First-principles data

* AlAuZn (101) surface (space group Fddd): the study of adsorption in HSE06+D4 (starting from r²SCAN's structures) ΔE<sub>ads</sub>(COOH) at the HSE06-D4 level -1.35 eV
* TaNiP (space group Pnma), (210) surface: the study of adsorption in HSE06+D4 (starting from r²SCAN's structures) ΔE<sub>ads</sub>(COOH) at the HSE06-D4 level -1.96 eV, HSE06-D4 relative adsorption energy ΔΔE_ads(COOH − HCOO) 1.04 eV, ΔE<sub>ads</sub>(HCOO) at the HSE06-D4 level -2.99 eV
* La3Ni (space group Pnma), (010) surface: the study of adsorption in HSE06+D4 (starting from r²SCAN's structures) ΔE<sub>ads</sub>(COOH) at the HSE06-D4 level -3.07 eV, HSE06-D4 relative adsorption energy ΔΔE_ads(COOH − HCOO) 1.99 eV, ΔE<sub>ads</sub>(HCOO) at the HSE06-D4 level -5.06 eV